Calculated properties

Y4Al3Zn3 in Amm2 by DFT (r2SCAN) → cell volume per atom 21.9 Å^3/atom
Sc3Te2Se2 in C2/m, (001) surface, 13.6 Å film by DFT (PBEsol) → E_surf 0.37 J/m2
VSn3S8 in R-3m, neutral point defect Sn_S (next to 2 Sn and 1 V), 24-atom supercell by DFT (r2SCAN) → average outward relaxation of the first-neighbor shell around the defect 0.177 angstrom, maximum host-atom displacement 0.551 angstrom
Mg3CrN4 in Pmn2_1, point defect Si_N (site 1 of 3), dopant: Si, 6.25% by hybrid DFT (HSE06) → calculated energy gap between occupied and unoccupied states 1.098 eV, total spin magnetic moment of the cell 1 μB, maximum atom-resolved spin moment 0.984 μB